{"formula": "reaction [CH3][N]1[SiH]2[N]([CH3])[C]12[CH3]* → cyclo[C(CH3)(NCH3)N(CH3)SiH]* on Ni/Si-terminated NiSi(010) (axes b < a < c)", "xc": "harmonic transition-state theory on RPBE//rev-vdW-DF2", "remark": "a pose with a barely broken bond is lower; it probably has a faster way to split; further bonds break past the saddle", "log10 k_f(200 °C) in s⁻¹": 9.4, "log10 k_f(300 °C) in s⁻¹": 10.1, "log10 k_f(400 °C) in s⁻¹": 10.7}
{"formula": "the reaction CH3OH* → CH2OH* + H* on Ru(0001) precovered with 2.0 CH2CHCHCH2 per nm²", "case": "1.02 nm² cell", "xc": "harmonic transition-state theory on r2SCAN+rVV10//rev-vdW-DF2", "remark": "the same calculation in rev-vdW-DF2 missed its lab check on clean surfaces' barriers", "log10 k_f(200 °C) in s⁻¹": 5.9, "log10 k_f(300 °C) in s⁻¹": 7.0, "log10 k_f(400 °C) in s⁻¹": 7.8, "log10(k_rev/s⁻¹) at 300 °C, per site at unit coverages": 4.4}
{"formula": "the reaction CH3CH2I* → C2H5* + I* on Mo(110) precovered with 1.7 C6H6 per nm²", "case": "1.75 nm² cell", "xc": "harmonic transition-state theory on rev-vdW-DF2", "remark": "this method missed its lab check on clean surfaces' barriers; further bonds break past the saddle", "log10 k_f(200 °C) in s⁻¹": 13.0, "log10 k_f(300 °C) in s⁻¹": 13.0, "log10 k_f(400 °C) in s⁻¹": 12.9, "log10(k_rev/s⁻¹) at 300 °C, per site at unit coverages": -4.3}
{"formula": "the reaction Ir(CH2CHCHCH2)* → Ir(CH2CHCHCH)* + H* on Ir(100)", "xc": "harmonic transition-state theory on rev-vdW-DF2", "remark": "this method missed its lab check on barriers", "log10 k_f(200 °C) in s⁻¹": 9.5, "log10 k_f(300 °C) in s⁻¹": 10.1, "log10 k_f(400 °C) in s⁻¹": 10.5, "log10(k_rev/s⁻¹) at 300 °C, per site at unit coverages": 7.8}
{"formula": "the reaction Rh(cyclo[CCHCHCHCH])(CH2CHCHCH2)* → Rh(CH2CHCHCH2)* + cyclo[CCHCHCHCH]* on Rh(111)", "xc": "harmonic transition-state theory on optB88-vdW//rev-vdW-DF2", "remark": "the same calculation in rev-vdW-DF2 missed its lab check on barriers; an adsorbate's ring lies on the surface, and has nearly left its metal", "log10 k_f(200 °C) in s⁻¹": 3.7, "log10 k_f(300 °C) in s⁻¹": 5.2, "log10 k_f(400 °C) in s⁻¹": 6.3}
{"formula": "C2H2 decomposition (C2H2* → 2 CH*) on Al/Co-terminated CoAl(110) predosed with 4.4 CO per nm²", "case": "A = 0.91 nm²", "xc": "harmonic transition-state theory on RPBE//rev-vdW-DF2", "log10 k_f(200 °C) in s⁻¹": -6.9, "log10 k_f(300 °C) in s⁻¹": -3.4, "log10 k_f(400 °C) in s⁻¹": -0.9, "log10(k_rev/s⁻¹) at 300 °C, per site at unit coverages": 2.5}
{"formula": "the reaction SiBrCl3* → SiBrCl2* + Cl* on Si/Ti-terminated C54-TiSi2(131) (axes a < b < c)", "xc": "harmonic transition-state theory on rev-vdW-DF2", "remark": "this method missed its lab check on barriers", "log10 k_f(200 °C) in s⁻¹": 12.5, "log10 k_f(300 °C) in s⁻¹": 12.6, "log10 k_f(400 °C) in s⁻¹": 12.6, "log10(k_rev/s⁻¹) at 300 °C, per site at unit coverages": -10.5, "log10 of the probability of reaction per surface impingement from the gas at 300 °C": 0.0}
{"formula": "adsorbed CH3CH2CH2CH2 → adsorbed CH3CH2CH2CH + adsorbed H on θ-CuAl2(101) with Al/Cu termination", "xc": "harmonic transition-state theory on rev-vdW-DF2", "remark": "this method missed its lab check on barriers", "log10 k_f(200 °C) in s⁻¹": 0.5, "log10 k_f(300 °C) in s⁻¹": 2.7, "log10 k_f(400 °C) in s⁻¹": 4.3, "log10(k_rev/s⁻¹) at 300 °C, per site at unit coverages": 6.9}
{"formula": "CCHCHCHO(ads) → CHCHCHC(ads) + O(ads) on the Pt(111) surface", "xc": "harmonic transition-state theory on rev-vdW-DF2", "remark": "this method missed its lab check on barriers", "log10 k_f(200 °C) in s⁻¹": -3.5, "log10 k_f(300 °C) in s⁻¹": -0.6, "log10 k_f(400 °C) in s⁻¹": 1.4, "log10(k_rev/s⁻¹) at 300 °C, per site at unit coverages": 3.6}
{"formula": "reaction SiH2Cl2* → SiH2Cl* + Cl* on Si-terminated IrSi(011) (axes b < a < c) precovered with 8.9 Cl per nm²", "case": "A = 1.57 nm²", "xc": "harmonic transition-state theory on r2SCAN+rVV10//rev-vdW-DF2", "remark": "the same calculation in rev-vdW-DF2 missed its lab check on clean surfaces' barriers; the layer rearranges into a higher form than its reference, and a lower one may exist", "log10 k_f(200 °C) in s⁻¹": 3.2, "log10 k_f(300 °C) in s⁻¹": 4.6, "log10 k_f(400 °C) in s⁻¹": 5.5, "log10(k_rev/s⁻¹) at 300 °C, per site at unit coverages": 6.6, "log₁₀ of the reaction probability per gas-surface collision at 300 °C, without blocking by the layer": -8.5}
{"formula": "reaction AlBr* → Al* + Br* on Al-terminated D023-ZrAl3(110)", "xc": "harmonic transition-state theory on RPBE//rev-vdW-DF2", "log10 k_f(200 °C) in s⁻¹": 9.1, "log10 k_f(300 °C) in s⁻¹": 9.7, "log10 k_f(400 °C) in s⁻¹": 10.1, "log10(k_rev/s⁻¹) at 300 °C, per site at unit coverages": 7.0, "log10 of the probability of reaction per surface impingement from the gas at 300 °C": 0.0}
{"formula": "the reaction SiOC(CH3)(CHC(CH3)(O))* → acac* + Si* on Co/Si-terminated CoSi2(110)", "case": "acac: acetylacetonate", "xc": "harmonic transition-state theory on optB88-vdW//rev-vdW-DF2", "remark": "the same calculation in rev-vdW-DF2 missed its lab check on barriers", "log10 k_f(200 °C) in s⁻¹": 9.6, "log10 k_f(300 °C) in s⁻¹": 10.0, "log10 k_f(400 °C) in s⁻¹": 10.3, "log10(k_rev/s⁻¹) at 300 °C, per site at unit coverages": 7.5}
{"formula": "reaction Hf(N(CH3)2)2(NH3)(Cp)* → Hf(N(CH3)2)2(Cp)* + NH3* on Hf/N-terminated HfN(100)", "xc": "harmonic transition-state theory on rev-vdW-DF2", "remark": "this method missed its lab check on barriers", "log10 k_f(200 °C) in s⁻¹": 11.7, "log10 k_f(300 °C) in s⁻¹": 12.2, "log10 k_f(400 °C) in s⁻¹": 12.5, "log10(k_rev/s⁻¹) at 300 °C, per site at unit coverages": 3.1}
{"formula": "the reaction CH3CH2CH2C* → CH3CH2CHC* + H* on Al/Cu-terminated η2-CuAl(001) (axes b < c < a)", "xc": "harmonic transition-state theory on optB88-vdW//rev-vdW-DF2", "remark": "the same calculation in rev-vdW-DF2 missed its lab check on barriers", "log10 k_f(200 °C) in s⁻¹": 2.5, "log10 k_f(300 °C) in s⁻¹": 4.4, "log10 k_f(400 °C) in s⁻¹": 5.7, "log10(k_rev/s⁻¹) at 300 °C, per site at unit coverages": 7.1}
{"formula": "fragmentation Ta(CH3)Cl2(a) → TaCl2(a) + CH3(a) on (10-11)-oriented ε-TaN with nitrogen termination", "xc": "harmonic transition-state theory on r2SCAN+rVV10//rev-vdW-DF2", "remark": "the same calculation in rev-vdW-DF2 missed its lab check on barriers", "log10 k_f(200 °C) in s⁻¹": 3.6, "log10 k_f(300 °C) in s⁻¹": 5.1, "log10 k_f(400 °C) in s⁻¹": 6.1, "log10(k_rev/s⁻¹) at 300 °C, per site at unit coverages": 3.3}
{"formula": "the reaction Mo(CO)6* → Mo(CO)5* + CO* on Si-terminated tetragonal MoSi2(112) precovered with 4.8 CH3 per nm²", "case": "1.65 nm² cell", "xc": "harmonic transition-state theory on RPBE//rev-vdW-DF2", "remark": "the surface itself rearranges; the layer rearranges into a higher form than its reference, and a lower one may exist; may be too fast, as any rise to the separated fragments isn't counted; the reactant is unbound in this method, so this means little", "log10 k_f(200 °C) in s⁻¹": -39.8, "log10 k_f(300 °C) in s⁻¹": -31.0, "log10 k_f(400 °C) in s⁻¹": -24.8}